DFT results

polar orthorhombic zirconium oxide | WC (remark: doubtful: it includes the strain energy of another functional's geometry) | energy relative to the fluorite structure: -30.10 meV/atom
tetragonal hafnium dioxide (P42/nmc) | PBE (remark: doubtful: it includes the strain energy of another functional's geometry) | energy relative to the fluorite structure: -25.49 meV/atom
orthorhombic strontium difluoride (Pmc21) | PBEsol (remark: doubtful: it includes the strain energy of another functional's geometry) | energy relative to the fluorite structure: 206.3 meV/atom